{"formula": "clean cubic TaN(100) in a distorted geometry", "case": "surface Ta atom (bonded to 5 N, and to F of the adsorbate; 0.6 Å below the adsorbate-free surface's top heavy atom; one of 3 alike) beside intact adsorbed WF6, at a coverage of 0.65/nm²", "xc": "RPBE ΔSCF on r2SCAN+rVV10 geometries", "remark": "its lab check passed, but had no case like this; the thin slab distorts; the surface is metastable, as it has a lower form; a lower magnetic state wasn't used; the slab is probably too thin, so it may be 0.4 eV off; a bond of the surface opens", "ΔBE(Ta 4f7/2) vs. the substrate peak [eV]": 0.05}